We ran GGA-PBEsol on Cd5HgTe6 (P31m, No. 157) and found that its energy of formation is -0.33 eV/atom.

When a Zn atom occupying an Al lattice site (Zn_Al) in Zr2VAl3 (R-3m, No. 166) (1/12 substitution) is calculated with r²SCAN, the density of states within about 0.4 eV of the Fermi level is 0.823 states/eV per atom.